Ag$_2$In$_2$SeS$_3$ [C2], vacancy on the indium sublattice ($\mathrm{V_{In}}$)
functional: DFT-HSE06
transition level ε(+1/−1) measured from the VBM: 0.52 eV
transition level ε(+1/−1) measured down from the CBM: 0.83 eV
transition level ε(−1/−3) measured from the VBM: 1.33 eV
transition level ε(−1/−3) measured down from the CBM: 0.01 eV

CuGa$_3$As$_2$Te$_2$ [P-4m2], carbon on the arsenic site ($\mathrm{C_{As}}$)
functional: DD-RSH-CAM
transition level ε(0/−1) measured from the VBM: 0.04 eV
transition level ε(0/−1) measured down from the CBM: 1.11 eV